First-principles data

transition-state theory on optB88-vdW//r2SCAN+rVV10 run on OH-terminated amorphous SiO2 (4.1 OH nm⁻²), reaction O-H* + GeCl4 → O-GeCl3* + HCl, in-plane cell area 1.45 nm², pressure of the gas 10 Pa (remark: r2SCAN+rVV10 missed its lab check on sticking probabilities; a higher saddle may lie on the way; one patch of a glass that a learned potential made; the adsorbed and transition states count from slightly different forms of the surface; the slab has a lower form) finished: log10 of the net rate per site in s⁻¹ at 150 °C, ignoring competing reactions = -4.3, log10 of the net rate per site in s⁻¹ at 250 °C, ignoring competing reactions = -3.6, log10 of the net rate per site in s⁻¹ at 350 °C, ignoring competing reactions = -3.1, log10 of the net rate per site in s⁻¹ at 450 °C, ignoring competing reactions = -2.7
r2SCAN-D4//rev-vdW-DF2 run on solid Al(CH2SiMe3)3 (CH2SiMe3 has SMILES C[Si](C)(C)[CH2-]), P-1 molecular solid, 2 f.u. in each primitive cell, hypothetical packing borrowed from the analogous indium compound (remark: the same calculation in rev-vdW-DF2 missed its lab check on differences between like compounds) finished: sublimation energy excluding zero-point and thermal contributions = 114.8 kJ mol⁻¹, enthalpy of sublimation at 298 K, estimated as the static sublimation energy minus 2RT = 109.9 kJ mol⁻¹, change in D4 dispersion energy on sublimation (static, gas minus crystal) = 79.5 kJ mol⁻¹